solid Al2(tBu)2(NEtMe)2Cl2, molecular solid crystallizing in P-421c, primitive cell containing 4 formula units by rev-vdW-DF2 → ρ 1.162 g/cm³, lattice constant a 11.899 Å, lattice constant c 14.348 Å
Ge-substituted Pca2₁ Hf₀.₅Zr₀.₅O₂, 6.25% of cation sites, (111)-oriented film at -1% biaxial strain, single Hf₁₅Zr₁₅Ge₂O₆₄ special quasirandom structure by r2SCAN+rVV10 → mass density 8.193 g/cm³, effective polar optical phonon frequency 303 1/cm